Ag2ZnGeTe4 [I-42m, #121], Bi(Te), 1-in-16 replacement
functional: PBEsol
density of states within about 0.4 eV of the Fermi energy: 0.267 states/eV per atom

Zr4RuRh [P4/mmm], (101) surface, 6.2 Å film
functional: HSE06
computed bandgap energy: 0.00 eV

Ga4Al2P3As3 [Pm, #6], neutral P(i), 24-atom simulation cell, with respect to the elemental phases
functional: PBEsol
E_f: 2.85 eV

In4AlN3P2 [R3m], C substituting for N (next to 4 In), 11.1% C
functional: OFR2
density of states within about 0.4 eV of the Fermi energy: 0.102 states/eV per atom

AgCu6 [Immm, #71], (100) facet, film 5.3 angstroms in thickness
functional: r2SCAN
surface energy σ: 1.65 J/m^2

Sn3Si5Ge8 [R3m, #160], Sb(Ge) (site 5 of 8), 1-in-24 replacement
functional: LDA
remark: doubtful: it includes the strain energy of another functional's geometry
energy of substitution: 0.72 eV

double perovskite NaBa2O6I, (110) facet, film 8.8 angstroms in thickness
functional: r2SCAN
electron affinity (EA): 3.04 eV

Al2NAs [Pmn21, #31]
functional: PBEsol
average volume per atom: 15.3 Å³ per atom

V8GaC4 [P-1, #2], neutral Vac(V) (site 4 of 4), 26-atom simulation cell, with respect to the elemental phases
functional: HSE06
remark: doubtful: it includes the strain energy of another functional's geometry
E_f: 4.31 eV

Mo3S4Te2 [Cm, #8]
functional: HSE06
computed bandgap energy: 1.18 eV

La6IrP2Se3 [P-1, #2], neutral La(i), cell size N_atoms = 36
functional: vdW-DF-cx
density of states within about 0.4 eV of the Fermi energy: 0.518 states/eV per atom

HgZnO2 [R-3m, #166]
functional: r2SCAN
remark: doubtful
hole eff. mass (directional harmonic avg.): 1.265 mₑ